Computed values

Task: estimate the r²SCAN+U result for Ba4La8Fe8O29 in P2.
Answer: E_form -2.80 eV per atom

Task: estimate the r²SCAN+U result for triclinic O32SiTiW7Y7 in P1, triclinic (remark: the magnetic order is undecided).
Answer: highest magnetic moment on any atom 0.44 μB, net magnetization 0.06 T and energetic preference for ferromagnetism over the lowest-lying alternative ordering -0.8 meV per magnetic atom

Task: estimate the r2SCAN meta-GGA result for orthorhombic MgMoN4Rb4 in I222, orthorhombic.
Answer: atomic volume 20.9 Å³ per atom

Task: estimate the r2SCAN meta-GGA result for ZnAl2GeP4 in I-4.
Answer: atomic volume 20.2 Å³ per atom

Q: What does r2SCAN meta-GGA give for monoclinic Ba3NbO13Sc4Sr2 in P2/m, monoclinic?
A: The atomic volume is 14.8 Å³ per atom.

Task: estimate the derived from HSE06, and from the study of doping limits (r²SCAN+rVV10, against HSE06's band edges) result for LiMg2GaTe4 in I-42m.
Answer: separation of the n-type and p-type Fermi-level pinning energies 0.94 eV

Q: What does r2SCAN meta-GGA give for tetragonal Se5Zr4 in I4/m, tetragonal?
A: The net magnetization is 0.00 Bohr magnetons per atom.

Q: What does r2SCAN meta-GGA give for triclinic AsRbReTe7W5 in P1, triclinic?
A: The E_form is -0.17 eV per atom.

Q: What does r²SCAN, harmonic give for cubic BaO3Ta in Pm-3m, cubic?
A: The lowest zone-centre optical mode frequency calculated with r2SCAN (negative if imaginary) is 124 cm^-1, the ω_max(Γ) (r2SCAN, no LO-TO splitting) is 552 cm^-1, the lowest cell-doubling phonon frequency (r2SCAN, negative if imaginary) is 93 cm^-1, the largest-magnitude imaginary frequency in the r2SCAN phonon spectrum (shown as negative, 0 if none) is 0 cm^-1, the max. phonon freq. (r2SCAN) is 707 cm^-1 and the centre of gravity of the r²SCAN vibrational density of states is 306 cm^-1.

Task: estimate the r2SCAN meta-GGA result for Li6Ta7N14 in R-3.
Answer: shear modulus G 88 GPa and Young modulus 218 GPa

Task: estimate the r²SCAN+D4 result for emplectite (BiCuS2).
Answer: density 6.46 g/cm³ and E_compound − E_competing phases -4 meV per atom
Measurements on BiCuS2 (Pnma) find a density of 6.38 g/cm³ (emplectite).

Q: What does r²SCAN+U give for monoclinic NiO7S2 in P21, monoclinic?
A: The highest magnetic moment on any atom is 1.75 μB, the net magnetization is 0.00 T and the energetic preference for ferromagnetism over the lowest-lying alternative ordering is -4 meV per magnetic atom.

Q: What does r2SCAN meta-GGA give for trigonal Mo3O8Zr in P-3m1, trigonal?
A: The net magnetization is 0.00 Bohr magnetons per atom.

Q: What does G₀W₀@r²SCAN (with r²SCAN's spin-orbit coupling added) give for tetragonal AlBe2LiTe4 in I-42m, tetragonal?
A: The calculated lowest direct energy gap at the G0W0 level including spin–orbit interaction is 3.21 eV and the calculated G₀W₀+SOC gap difference E_g(direct) − E_g(fundamental) is 0.00 eV.

Task: estimate the r²SCAN+rVV10 result for tetragonal BiNaS2 in I41/amd, tetragonal.
Answer: density 5.36 g/cm³, E_compound − E_competing phases 22 meV per atom and atomisation energy per atom 3.32 eV per atom

Task: estimate the the study of adsorption in HSE06+D4 (starting from r²SCAN+rVV10's structures) result for the (11-20) face of trigonal I6Li2Th in P-31c, trigonal (slab: large).
Answer: HSE06-D4 adsorption energy of CO -0.47 eV